Computed values

Crystal	Space group	System	Functional	Remark	Result
monoclinic Co4Ir2MoNb	C2, #5	2 + 2 superlattice	r2SCAN meta-GGA	-	mean distance from Mo to its 12 nearest neighbours 2.634 Å; mean distance from Nb to its 12 nearest neighbours 2.654 Å
MoPtSi	Pnma	-	HSE06 hybrid DFT	-	density of states within about 0.4 eV of the Fermi level 0.331 states/eV per atom
tetragonal RhRuHf2	P4/mmm, #123	1 + 1 superlattice	HSE06 hybrid DFT	-	calculated band gap 0.00 eV
rhombohedral MoCrGe2O4	R-3m, #166	1 + 1 superlattice	BEEF-vdW	-	density of states within about 0.4 eV of the Fermi level 0.299 states/eV per atom; spin polarisation near the Fermi level 14.53 %; largest spin moment on one atom 2.783 μB
Zr4Co3Ga	P4/mmm	-	DFT-LDA	-	net moment 0.00 μB per atom
hexagonal LuY	P-6m2, #187	1 + 1 superlattice	AM05	-	calculated band gap 0.00 eV
monoclinic Bi2Sn2InTl	Pm, #6	2 + 2 superlattice	DFT (PBEsol)	-	mean distance from In to its 12 nearest neighbours 3.388 Å; mean distance from Tl to its 12 nearest neighbours 3.443 Å
tetragonal Cu4Mg2CaSr	P4/mmm, #123	2 + 2 superlattice	SCAN+rVV10	-	density of states within about 0.4 eV of the Fermi level 0.409 states/eV per atom
PbCdSTe	R3m	-	PET-OMAD-S (machine-learned potential)	-	energy of formation -0.35 eV per atom
Sc2Se3	-	sheet, two layers, turned 180°, Se over a deeper Se	N12-SX	-	electron affinity 4.51 eV
rhombohedral InAlGa2O4	R-3m, #166	2 + 2 superlattice	DFT (PBEsol)	-	energy of formation -1.64 eV per atom
trigonal Zr6CN2	P-31m, #162	-	MACE-MPA-0 (machine-learned potential)	-	bulk modulus 132 GPa
monoclinic RhMnAu2S4	P2/c, #13	2 + 2 superlattice	DFT (PBEsol)	-	calculated band gap 0.00 eV
tetragonal Gd2SbO2	I4/mmm, #139	-	SOGGA	-	density of states within about 0.4 eV of the Fermi level 0.147 states/eV per atom; spin polarisation near the Fermi level -6.35 %; largest spin moment on one atom 6.773 μB
monoclinic Co2Rh2RuAg	Pm, #6	2 + 2 superlattice	DFT-LDA	doubtful: it includes the strain energy of another functional's geometry	energy of formation 0.24 eV per atom
tetragonal InCuBr4	I-4, #82	-	HSE06 hybrid DFT	-	calculated band gap 2.87 eV